HSE06 gives the O_i–Ge_Si complex in quartz (SiO2) (P3221) (ground-state structure at each charge state q) (remark: not checked against measurements) a relaxation volume (charge -1, Fermi level at the valence band top) of 13.7 Å³ and a relaxation volume (charge -1, Fermi level at the conduction band bottom) of -3.2 Å³.
PBEsol ΔSCF on HSE06 geometries predicts that a Ga atom (bonded to 5 O at 1.87 to 2.07 Å; bonded to the added O; 2.9 Å into the amorphous InGaZnO4 from the interface) at interstitial O (charge -2; 4.4 Å into the amorphous InGaZnO4 from the interface) in a stack of amorphous SiO2 on amorphous InGaZnO4 (remark: atoms' shifts narrowly missed their lab check; one small model of the interface; atoms move off their sites) has a core-level Ga 2p binding-energy shift (relative to the same atom without the defect) of -0.84 eV, an initial-state part of the Ga 2p shift (relative to the same atom without the defect) of -0.90 eV and a final-state (screening) part of the Ga 2p shift (relative to the same atom without the defect) of 0.06 eV.
detailed balance with unit sticking on RPBE//rev-vdW-DF2 predicts that [CH3][N]1[SiH]2[N]([CH3])[C]12[CH3] adsorbed on Ni(111) (remark: the same calculation in rev-vdW-DF2 missed its lab check on binding energies; some starts fell apart, so it may be short-lived) has a log10 of the desorption rate constant in s⁻¹ (200 °C) of -7.5, a log10 of the desorption rate constant in s⁻¹ (300 °C) of -3.1 and a log10 of the desorption rate constant in s⁻¹ (400 °C) of 0.0.
HSE06 predicts that the N_Ge–Bi_Ge complex in diamond-cubic Ge (ground-state structure at each charge state q) has a lowest principal value of the elastic dipole (positive if it expands the crystal) (charge 0) of -10.1 eV, a middle principal value of the elastic dipole (positive if it expands the crystal) (charge 0) of -10.1 eV and a highest principal value of the elastic dipole (positive if it expands the crystal) (charge 0) of 8.5 eV.
CCSD(T)//ωB97X-D3(BJ) predicts that the O-atom transfer Ru(CO)3(g) + N2O(g) → RuO(CO)3(g) + N2(g) (remark: the same calculation in ωB97M-V missed its lab check on transition metals' reaction enthalpies) has a reaction enthalpy at 298 K of -287.6 kJ/mol.
RPBE//rev-vdW-DF2 gives RhCl(CO)2* → RhCl(CO)* + CO* on NH-precovered Rh(211) (7.5 NH/nm²) (in-plane cell area 1.07 nm²) (remark: the layer rearranges into a higher form than its reference, and a lower one may exist) an energy of the transition state relative to the gas-phase reactant of -1.16 eV and an energy of the transition state less that on the clean surface, both relative to the gas of 1.46 eV.
r2SCAN gives the C_B–Be_B complex in cubic BN (F-43m) (charge 0, Cs symmetry, atom: the defect's C, with 4 N as neighbours) a single-atom (Einstein) wavenumber (stiffest axis, with all other atoms held) of 990 cm-1, a single-atom (Einstein) wavenumber (middle axis, with all other atoms held) of 938 cm-1 and a single-atom (Einstein) wavenumber (softest axis, with all other atoms held) of 920 cm-1.
HSE06 on r²SCAN geometries gives an In atom (bonded to 5 O; 3.22 Å from the defect) at interstitial H (charge -1; as H on metal; nearest metals In at 1.9 Å, In at 2.0 Å, In at 2.8 Å, Zn at 3.0 Å and In at 3.2 Å) in amorphous indium zinc oxide with an atomic In:Zn ratio of 5:1 (remark: such values missed their lab check, which had only other elements; a learned potential made the glass; usually not the lowest form at this charge; includes a lasting rearrangement of the glass) a quadrupole coupling C_Q of ¹¹⁵In of -285 MHz.